{"compound": "AlN: AlN with 1 C, 1 Si and 2 H added, and 1 Al and 1 N removed, structure cc6be1", "method": "PBEsol", "energy from the start [eV]": -1.03}
{"compound": "RbLa₂H₂S₂", "space_group": "P3̄m1", "method": "r²SCAN", "density [g/cm³]": 4.24, "energy above competing phases [meV/atom]": 45, "cohesive energy [eV/atom]": 4.28, "states at Fermi level [per eV per atom]": 0.17}